Al3AuNi4 (P4/mmm), v_Au[0] center, supercell of 32 atoms by r2SCAN (remark: doubtful: the average over energy may be far from the value at the Fermi level itself, and can even change the other way) => electronic DOS in a window of about ±0.4 eV centered on the Fermi energy 0.464 states/eV per atom
CuZrGe (Pnma) by r2SCAN => electronic DOS in a window of about ±0.4 eV centered on the Fermi energy 0.406 states/eV per atom
SnReMo2S8 (Imm2), W_Mo center, 1 of 4 replaced by r2SCAN => electronic DOS in a window of about ±0.4 eV centered on the Fermi energy 0.094 states/eV per atom
Ti3Hf3Si4 (Amm2) by r2SCAN => electronic DOS in a window of about ±0.4 eV centered on the Fermi energy 0.661 states/eV per atom, ΔE_mix vs. P4/mbm Hf3Si2 and P4/mbm Ti3Si2 35.89 meV atom⁻¹